DFT results

## hexagonal Sb₂O₃ (P6₃mc), at 12 GPa
LDA results
theoretical Eg (direct): 0.806 eV
expt.: Sb2O3 (orthorhombic, Pccn) at ambient pressure: optical gap = 3.3 eV

## Y2OsPt3Si4 (P-4m2), -2.4% biaxial strain in the (001) plane
PBEsol results
volume: 16.3 A^3/atom

## monoclinic C₆H₇NO₃ (P2₁/m)
rVV10 results
electron effective mass: 2.95 m₀

## monoclinic Zn₂Sb₂O₇ (C2/m), +1.2% uniaxial strain along [001]
PBEsol results
theoretical Eg (direct): 1.765 eV

## monoclinic Ti₃Te₄ (C2/m), at 1.5 GPa
r2SCAN results
average DOS within approximately ±0.2 eV of the Fermi level: 0.783 states/eV per atom

## tetragonal Sr₂Pd₃CuBi₄ (P-4m2), -2.4% uniaxial strain along [100]
PBEsol results
average DOS within approximately ±0.2 eV of the Fermi level: 0.445 states/eV per atom
axial stress under uniaxial loading (tensile positive): -0.873 GPa

## VPt7 (Fm-3m), at 8 GPa
optPBE-vdW results
remark: doubtful
net magnetization: 0.16 μB per atom

## tetragonal ordered Hg₀.₄Zn₀.₆Te (I-4m2), -1.5% biaxial strain in the (001) plane
rev-vdW-DF2 results
E_strained − E_unstrained: 2.161 meV/atom
mean in-plane stress σ∥ (positive = tensile): -0.736 GPa